Calculated properties

Within HSE06, Pd on Al's site in alpha-Al2O3 (R-3c) (charge -1, spin 1, about C3 symmetry, nucleus: Al with 6 O at 1.81 to 1.99 Å, 3.56 Å from the atom with the most spin, mean of 3 alike) is found to have a quadrupole coupling eQVzz/h of ²⁷Al of -4.34 MHz, a field-gradient asymmetry η of 0.57, a net spin on the atom (in its Voronoi cell) of 0.002 electrons, a net p spin on the atom (in its PAW sphere) of 0.001 electrons and a net d spin on the atom (in its PAW sphere) of 0.001 electrons.